{"compound": "Zr₇TiNi₈BAs₇", "space_group": "Pm", "method": "DFT-PBEsol", "D_calc [g/cm3]": 8.10, "energy relative to competing phases [meV per atom]": 41, "D(EF) [per eV per atom]": 0.53}
{"compound": "Pt₄Zn₁₁Al", "space_group": "I4/mmm", "method": "DFT-PBEsol", "shear modulus μ [GPa]": 48, "elastic modulus [GPa]": 129}
{"compound": "Pb₂MgZn₇Sn₂O₈", "space_group": "P1", "method": "r2SCAN+rVV10", "D_calc [g/cm3]": 6.84, "energy relative to competing phases [meV per atom]": 115, "cohesive energy of the solid [eV atom⁻¹]": 3.83, "D(EF) [per eV per atom]": 0.12}
{"compound": "KIrO4", "space_group": "I41/a", "method": "DFT-r2SCAN", "mean atomic volume [Å³ per atom]": 17.0}
{"compound": "NiRh₂Zn", "space_group": "Fm3̄m", "method": "DFT-r2SCAN", "heat of formation [eV atom⁻¹]": -0.19}
{"compound": "Rb₅CoSe₄", "space_group": "Cmc2₁", "method": "r2SCAN+rVV10", "calculated VBM–CBM gap [eV]": 0.61}
{"compound": "Hf₄Ru₇As₆(111) surface", "space_group": "Im3̄m", "method": "DFT-r2SCAN", "remark": "on the Hf4Ru6As3 side of (111), next to Ru", "ΔE‡_diss from CH₄(g) (r²SCAN) [eV]": 0.55, "r2SCAN E_act for CH₄_ads dissociation [eV]": 0.71, "ETS(CH₄ dissociation, r²SCAN) [eV]": 0.55}
{"compound": "SrTh₅Sb₃", "space_group": "I4/mmm", "method": "r2SCAN+rVV10", "mean atomic volume [Å³ per atom]": 31.2}